{"formula": "ordered K₀.₅Na₀.₅Te", "sg": "P6₃/mmc", "xc": "r²SCAN+rVV10", "average volume per atom [Å³/atom]": 37.0}
{"formula": "Na7(HPO4)2(PO4)", "sg": "Pmn21", "xc": "r2SCAN meta-GGA", "average volume per atom [Å³/atom]": 13.1}
{"formula": "Cu1 In1 Mo1 O5", "sg": "C2", "xc": "r2SCAN meta-GGA", "average volume per atom [Å³/atom]": 14.2}
{"formula": "Cd1 Li1 Pd2", "sg": "P4/mmm", "xc": "r2SCAN meta-GGA", "average volume per atom [Å³/atom]": 15.5}
{"formula": "Mo1 O4 Sn1", "sg": "I4₁/a", "xc": "r2SCAN meta-GGA", "average volume per atom [Å³/atom]": 14.2}
{"formula": "PbLuCuSe3", "sg": "Cmcm", "xc": "r2SCAN meta-GGA", "average volume per atom [Å³/atom]": 23.6}
{"formula": "Ir2 Li7 Pb1", "sg": "Cmmm", "xc": "r2SCAN meta-GGA", "average volume per atom [Å³/atom]": 16.0}
{"formula": "Sr2ZnTeO6", "sg": "I4/m", "xc": "r²SCAN+rVV10", "average volume per atom [Å³/atom]": 12.4}